We ran r²SCAN on orthorhombic NiAl3 (nickel trialuminide) in Pnma (cementite-type structure, axes c < a < b, in tension along [010], other stresses relaxed) and found that its Young's modulus (at small strain) is 168 GPa. We ran r²SCAN on hexagonal Ti2AlN in P6_3/mmc (MAX-phase structure, in tension along [10-10], other stresses relaxed) and found that its Young's modulus (at small strain) is 304 GPa. We ran r²SCAN on hexagonal ZnO (zinc oxide) in P6_3mc (wurtzite structure, in compression along [2-1-10], other stresses relaxed) and found that its Young's modulus (at small strain) is 120 GPa.